With DFT-PBEsol, we obtain for Sc2CaSnO6 (R3) a B_0 of 158 GPa.